Calculated properties

crystal  case  theory  remark  C44 [GPa]  C55 [GPa]  C66 [GPa]
polar orthorhombic HfO2 containing Sn on 6.25% of cation sites and uncompensated V_O on 3.12% of O sites  stress-free, one quasi-random Hf30Sn2O62 cell, single domain, axis 1 the long one and 3 along the polarization as counted from fluorite  DFT (LDA)  not checked against measurements  87  93  118
Hf0.5Zr0.5O2:(Ga,V) in the polar Pca2₁ phase, on 9.38% and 9.38% of cation sites respectively  stress-free, one quasi-random Hf13Zr13Ga3V3O64 cell, single domain, axis 1 the long one and 3 along the polarization as counted from fluorite  r2SCAN+rVV10  not checked against measurements  73  44  84
cation–anion codoped Pca2₁ ZrO2 (Al on 12.5% of cation sites, F on 6.25% of anion sites)  stress-free, one quasi-random Zr28Al4O60F4 cell, single domain, axis 1 the long one and 3 along the polarization as counted from fluorite  DFT-r2SCAN  not checked against measurements; the polar phase is strongly distorted; a more distorted form of the stress-free polar phase is lower  69  16  65
cation–anion codoped Pca2₁ ZrO2 (La on 3.12% of cation sites, F on 1.56% of anion sites)  stress-free, one quasi-random Zr31LaO63F cell, single domain, axis 1 the long one and 3 along the polarization as counted from fluorite  DFT (LDA)  not checked against measurements  85  89  123
polar orthorhombic (Pca21) Hf0.5Zr0.5O2 with Y on 3.12% of the cation sites, Sc on 3.12% of the cation sites and compensating vacancies on 1.56% of the O sites  stress-free, one quasi-random Hf15Zr15YScO63 cell, single domain, axis 1 the long one and 3 along the polarization as counted from fluorite  DFT (LDA)  not checked against measurements  85  88  124
polar orthorhombic (Pca21) ZrO2 with Sn on 3.12% of the cation sites  stress-free, one quasi-random Zr31SnO64 cell, single domain, axis 1 the long one and 3 along the polarization as counted from fluorite  DFT (LDA)  not checked against measurements  87  91  130
Fe-substituted polar orthorhombic Hf0.5Zr0.5O2 with Fe on 6.25% of cation sites and 1.56% of the O sites vacant to compensate it  stress-free, one quasi-random Hf15Zr15Fe2O63 cell, single domain, axis 1 the long one and 3 along the polarization as counted from fluorite  DFT-r2SCAN  not checked against measurements  79  72  111
polar orthorhombic (Pca21) HfO2 with Ti on 12.5% of the cation sites  (001) film at +2% biaxial strain, one quasi-random Hf28Ti4O64 cell, single domain, axis 1 the long one and 3 along the polarization as counted from fluorite  r2SCAN+rVV10  not checked against measurements  84  42  99
Ca-substituted polar orthorhombic HfO2 with Ca on 3.12% of cation sites and 1.56% of the O sites vacant to compensate it  (111) film at 0% biaxial strain, one quasi-random Hf31CaO63 cell, single domain, axis 1 the long one and 3 along the polarization as counted from fluorite  DFT (LDA)  not checked against measurements  91  92  130
polar orthorhombic ZrO2 containing Sn on 6.25% of cation sites and uncompensated V_O on 3.12% of O sites  stress-free, one quasi-random Zr30Sn2O62 cell, single domain, axis 1 the long one and 3 along the polarization as counted from fluorite  DFT-HSE06  not checked against measurements  80  72  100
Hf0.5Zr0.5O2 in the polar orthorhombic Pca2_1 phase  (111) film at -2% biaxial strain, one quasi-random Hf16Zr16O64 cell, single domain, axis 1 the long one and 3 along the polarization as counted from fluorite  DFT-r2SCAN  not checked against measurements  95  99  139
germanium-doped Pca2_1 ZrO2 (6.25% of cation sites) with the dopants filling neighbouring cation planes perpendicular to the polar c axis successively  stress-free, Zr30Ge2O64 cell, single domain, axis 1 the long one and 3 along the polarization as counted from fluorite  r2SCAN+rVV10  not checked against measurements  68  38  86
Dy-substituted polar orthorhombic HfO2 with Dy on 6.25% of cation sites and 1.56% of the O sites vacant to compensate it  stress-free, one quasi-random Hf30Dy2O63 cell, single domain, axis 1 the long one and 3 along the polarization as counted from fluorite  r2SCAN+rVV10  not checked against measurements  92  86  125
Hf0.5Zr0.5O2:(Gd,Nb) in the polar Pca2₁ phase, on 12.5% and 12.5% of cation sites respectively  stress-free, one quasi-random Hf12Zr12Gd4Nb4O64 cell, single domain, axis 1 the long one and 3 along the polarization as counted from fluorite  DFT-r2SCAN  not checked against measurements  81  69  110
Al-doped polar orthorhombic HfO2 (Pca2₁) with Al on 12.5% of cation sites, compensating vacancies on 3.12% of O sites, and the dopants filling adjacent cation planes normal to b in turn  stress-free, Hf28Al4O62 cell, single domain, axis 1 the long one and 3 along the polarization as counted from fluorite  DFT-r2SCAN  not checked against measurements  92  69  105
Nd-substituted polar orthorhombic Hf0.5Zr0.5O2 with Nd on 12.5% of cation sites and 3.12% of the O sites vacant to compensate it  stress-free, one quasi-random Hf14Zr14Nd4O62 cell, single domain, axis 1 the long one and 3 along the polarization as counted from fluorite  DFT (LDA)  not checked against measurements  71  67  97
polar orthorhombic (Pca21) HfO2 with Yb on 6.25% of the cation sites and compensating vacancies on 1.56% of the O sites  stress-free, one quasi-random Hf30Yb2O63 cell, single domain, axis 1 the long one and 3 along the polarization as counted from fluorite  r2SCAN+rVV10  not checked against measurements  92  88  127
polar orthorhombic (Pca21) Hf0.5Zr0.5O2 with V on 12.5% of the cation sites and compensating vacancies on 3.12% of the cation sites  stress-free, one quasi-random Zr14Hf13V4O64 cell, single domain, axis 1 the long one and 3 along the polarization as counted from fluorite  DFT-HSE06  not checked against measurements; the polar phase is strongly distorted  64  22  58
oxygen-deficient ferroelectric o-phase ZrO2 (Pca2_1), uncompensated, O-site vacancy fraction 6.25%  stress-free, Zr32O60 cell, single domain, axis 1 the long one and 3 along the polarization as counted from fluorite  r2SCAN+rVV10  not checked against measurements  86  90  126
Ga-substituted polar orthorhombic Hf0.5Zr0.5O2 with Ga on 12.5% of cation sites and 3.12% of the O sites vacant to compensate it  (001) film at 0% biaxial strain, one quasi-random Hf14Zr14Ga4O62 cell, single domain, axis 1 the long one and 3 along the polarization as counted from fluorite  DFT-PBEsol  not checked against measurements  67  53  80
polar orthorhombic (Pca2_1) ZrO2, La on 3.12% of cation sites, Ga on 3.12% of cation sites, compensating O vacancies on 1.56% of O sites  stress-free, one quasi-random Zr30LaGaO63 cell, single domain, axis 1 the long one and 3 along the polarization as counted from fluorite  r2SCAN+rVV10  not checked against measurements  84  83  113
Y-substituted polar orthorhombic HfO2 with Y on 18.8% of cation sites and 4.69% of the O sites vacant to compensate it  stress-free, one quasi-random Hf26Y6O61 cell, single domain, axis 1 the long one and 3 along the polarization as counted from fluorite  r2SCAN+rVV10  not checked against measurements; the polar phase is strongly distorted  76  64  85
B-substituted polar orthorhombic Hf0.5Zr0.5O2 with B on 12.5% of cation sites and 3.12% of the O sites vacant to compensate it  stress-free, one quasi-random Hf14Zr14B4O62 cell, single domain, axis 1 the long one and 3 along the polarization as counted from fluorite  DFT (LDA)  not checked against measurements  63  67  72
Nd-substituted polar orthorhombic HfO2 with Nd on 6.25% of cation sites and 1.56% of the O sites vacant to compensate it  (111) film at -2% biaxial strain, one quasi-random Hf30Nd2O63 cell, single domain, axis 1 the long one and 3 along the polarization as counted from fluorite  DFT-r2SCAN  not checked against measurements  89  81  119